transition-state theory on r2SCAN+rVV10 predicts that the reaction Nb-O + NH3 → Nb-NH2 + H-O of one molecule with one Nb-O bond in amorphous Nb2O5 (at one 2.01 Å bond picked as typical, with the attacked Nb bonded to 5 O, and the leaving O to 3 Nb at angles of 105° and 124° to the bond) (remark: not checked against measurements; a learned potential made the glass; other bonds change too; may be several orders of magnitude too high; the search is unsure in glasses with a metal; rough, as the saddle's unstable mode wasn't resolved; no tunnelling or back reaction) has a log10 of the reaction rate per bond in s⁻¹ at 25 °C, in equilibrium with the gas at 1 bar of -25.7.
transition-state theory on r2SCAN+rVV10 gives the reaction Si-H + NH3 → Si-NH2 + H2 of one molecule with one Si-H bond in Si-rich hydrogenated amorphous silicon nitride (a-SiN:H, 13 at.% H, Si52N56H16 supercell) (at one 1.48 Å bond picked as typical, with the attacked Si bonded to H at 1.48, N at 1.75, N at 1.77 and Si at 2.41 Å, and the leaving H to 1 Si) (remark: not checked against measurements; the glass is a bond-switching model; other bonds change too; may be several orders of magnitude too high; no tunnelling or back reaction) a log10 of the reaction rate per bond in s⁻¹ at 25 °C, in equilibrium with the gas at 1 bar of -19.7.
transition-state theory on r2SCAN+rVV10 predicts that the reaction Ge-Ge + NH3 → Ge-NH2 + H-Ge of one molecule with one Ge-Ge bond in non-crystalline GeSe (chosen typical bond 2.6 Å, attacked Ge 3×Se + 1×Ge, leaving Ge 2×Se + 1×Ge at 94°, 103° to the bond) (remark: not checked against measurements; a learned potential made the glass; other bonds change too; may be several orders of magnitude too high; the attacked bond doesn't fully break; no tunnelling or back reaction) has a log10 of the reaction rate per bond in s⁻¹ at 25 °C, in equilibrium with the gas at 1 bar of -32.2.
transition-state theory on r2SCAN+rVV10 gives the reaction Ca-O + H2 → Ca-H + H-O of one molecule with one Ca-O bond in non-crystalline CaMgSi2O6 (one 2.47 Å bond picked as representative, attacked Ca with 5 O and leaving O with 1 Si + 2 Mg + 1 Ca at 92°/97°/117° to the bond) (remark: not checked against measurements; a learned potential made the glass; other bonds change too; may be several orders of magnitude too high; the search is unsure in glasses with a metal; rough, as the saddle's unstable mode wasn't resolved; includes a lasting rearrangement of the glass; no tunnelling or back reaction) a log10 of the reaction rate per bond in s⁻¹ at 25 °C, in equilibrium with the gas at 1 bar of -41.4.
transition-state theory on r2SCAN+rVV10 predicts that the reaction Zr-O + NH3 → Zr-NH2 + H-O of one molecule with one Zr-O bond in non-crystalline Zr2Al2O7 (reaction at one typical 2.17 Å bond, where the attacked Zr has 8 O ligands and the departing O binds 1 Al and 2 Zr at 97° and 112° to that bond) (remark: not checked against measurements; a learned potential made the glass; other bonds change too; the search is unsure in glasses with a metal; the attacked bond doesn't fully break; no tunnelling or back reaction) has a log10 of the reaction rate per bond in s⁻¹ at 400 °C, in equilibrium with the gas at 1 bar of -23.7 and a log10 of the reaction rate per bond in s⁻¹ at 900 °C, in equilibrium with the gas at 1 bar of -11.6.
transition-state theory on r2SCAN+rVV10 gives the reaction Si-H + HBr → Si-Br + H2 of one molecule with one Si-H bond in amorphous hydrogenated silicon with 10 at.% hydrogen content (simulated as H12Si108) (one bond (d = 1.5 Å) picked for its low-lying product, attacked Si with 1 H and 3 Si neighbours, leaving H with 1 Si neighbours) (remark: not checked against measurements; a learned potential made the glass; some cells of the glass have a lower form; may be several orders of magnitude too high; no tunnelling or back reaction) a log10 of the reaction rate per bond in s⁻¹ at 25 °C, in equilibrium with the gas at 1 bar of -10.6.
transition-state theory on r2SCAN+rVV10 gives the reaction Hf-O + NH3 → Hf-NH2 + H-O of one molecule with one Hf-O bond in amorphous HfAl2O5 (at one 1.96 Å bond picked for a low product, with the attacked Hf bonded to 6 O, and the leaving O to 2 Hf at an angle of 139° to the bond) (remark: not checked against measurements; a learned potential made the glass; other bonds change too; the search is unsure in glasses with a metal; leaves out any barrier to the bond's final parting; no tunnelling or back reaction) a log10 of the reaction rate per bond in s⁻¹ at 400 °C, in equilibrium with the gas at 1 bar of -9.8 and a log10 of the reaction rate per bond in s⁻¹ at 900 °C, in equilibrium with the gas at 1 bar of -3.7.
transition-state theory on r2SCAN+rVV10 predicts that the reaction Si-C + CH3OH → Si-OCH3 + H-C of one molecule with one Si-C bond in amorphous SiBCN with 8% H (modelled as Si28B24N54C8H10) (at one 1.9 Å bond picked as typical, with the attacked Si bonded to 3 N and 1 C, and the leaving C to 2 B and 2 Si at angles of 99°, 107° and 119° to the bond) (remark: not checked against measurements; the glass is a bond-switching model; other bonds change too; this glass's gap and easiest reactions may be those of defects; may be several orders of magnitude too high; the highest of 2 saddles; no tunnelling or back reaction) has a log10 of the reaction rate per bond in s⁻¹ at 25 °C, in equilibrium with the gas at 1 bar of -108.9.
transition-state theory on r2SCAN+rVV10 predicts that the reaction Zn-O + H2O → Zn-OH + H-O of one molecule with one Zn-O bond in non-crystalline ZnSnO3 (one typical site with d(Zn–O) = 1.99 Å, CN(attacked Zn) = 4 O, CN(leaving O) = 4 Zn, ∠Zn–O–Zn = 90°, 109° and 113° to this bond) (remark: not checked against measurements; a learned potential made the glass; other bonds change too; may be several orders of magnitude too high; the search is unsure in glasses with a metal; rough, as the saddle's unstable mode wasn't resolved; the energy may include a settling of the glass; no tunnelling or back reaction) has a log10 of the reaction rate per bond in s⁻¹ at 25 °C, in equilibrium with the gas at 1 bar of -23.6.
transition-state theory on r2SCAN+rVV10 predicts that the reaction Hf-O + H2S → Hf-SH + H-O of one molecule with one Hf-O bond in non-crystalline HfSiO4 (for one representative 2.02 Å Hf–O bond, attacked Hf coordinated by 6 O, leaving O by 3 Hf, at 113° and 147° to the breaking bond) (remark: not checked against measurements; a learned potential made the glass; other bonds change too; may be several orders of magnitude too high; the search is unsure in glasses with a metal; the attacked bond doesn't fully break; includes a lasting rearrangement of the glass; no tunnelling or back reaction) has a log10 of the reaction rate per bond in s⁻¹ at 25 °C, in equilibrium with the gas at 1 bar of -20.4.
transition-state theory on r2SCAN+rVV10 gives the reaction Si-O + NH3 → Si-NH2 + H-O of one molecule with one Si-O bond in non-crystalline Hf2Si2O5N2 (cleaving one typical 1.65 Å bond, attacked Si center with 2 O and 2 N ligands, leaving O linked to 1 Si and 2 Hf, angles to the bond at the leaving atom 85° and 133°) (remark: not checked against measurements; a learned potential made the glass; other bonds change too; may be several orders of magnitude too high; the search is unsure in glasses with a metal; the highest of 2 saddles; includes a lasting rearrangement of the glass; a higher saddle may lie on the way; no tunnelling or back reaction) a log10 of the reaction rate per bond in s⁻¹ at 25 °C, in equilibrium with the gas at 1 bar of -46.4.